DFT results

When chlorine at the selenium position (ClSe) (site 1 of 2) in BeZnSe2 (beryllium zinc selenide) [Pna21] (1 in 16) is calculated with DFT (r2SCAN), the net spin magnetic moment per cell is 1 μB and the maximum local spin moment is 0.138 μB.

We ran DFT-PBEsol on platinum at the zinc position (PtZn) in chalcopyrite ZnSiP2 [I-42d] (25% Pt) (remark: doubtful) and found that its net spin magnetic moment per cell is 0.164 μB and its maximum local spin moment is 0.036 μB.